Simulation summary

When GaMnB (No. 65) is calculated with r2SCAN, the volume per atom is 10.8 Å^3/atom. When the (11-20) facet of silver gallium telluride (No. 160) (thickness t = 8.9 Å) is calculated with PET-MAD-S 1.6 (machine-learned potential), the surface energy σ is 0.15 J m⁻². When the (010) facet of Sc6As5Se (No. 12) (thickness t = 5.7 Å) is calculated with r2SCAN+rVV10+SOC (remark: doubtful: it includes the strain energy of another functional's geometry), the surface energy σ is 1.81 J m⁻². When Sr3BaS4 (No. 194) is calculated with HSE06, the calculated electronic band gap is 2.82 eV. We ran PBEsol on the (110) surface of BaCa3Se4 (P4/mmm) (15.3 Å film) and found that its conduction band minimum below the vacuum level is 2.54 eV. When Al substituting for Ge (Al_Ge) (site 7 of 7) in Ni3Pt5Ge7Si (No. 6) (substitution level 1/21) is calculated with r2SCAN, the DOS within ~0.4 eV of E_F is 0.286 states/eV per atom. We ran r2SCAN+SOC on the (110) facet of Au4RuSc5 (No. 123) (thickness t = 9.3 Å) (remark: doubtful: it includes the strain energy of another functional's geometry) and found that its surface energy σ is 1.36 J m⁻². We ran r2SCAN+D3(BJ) on a neutral vanadium-on-Ta antisite defect in TaVO4 (No. 13) (supercell of 24 atoms) and found that its net spin magnetisation per cell is 8 μ_B and its largest atomic spin magnetic moment is 1.565 μ_B. We ran MS0 on Hf substituting for Ta in TaRhAl2 (P4/mmm) (1 in 8) and found that its DOS within ~0.4 eV of E_F is 0.305 states/eV per atom. When Y2Al (Pnma) is calculated with r2SCAN, the DOS within ~0.4 eV of E_F is 0.834 states/eV per atom. When As substituting for Se (site 3 of 3) in K2TeSe3 (P21/c) (1 in 12) is calculated with r2SCAN, the average distance from the dopant atom to the nearest neighboring atom is 2.345 Å and the volume change per atom is -1.259 %. When AgAuSc (No. 123) is calculated with r2SCAN, the lattice parameter along the a axis is 3.539 Å, the length of lattice vector c is 8.808 Å, the D_calc is 10.53 g cm⁻³, the average nearest-neighbor distance is 2.894 Å and the closest atom–atom distance is 2.894 Å.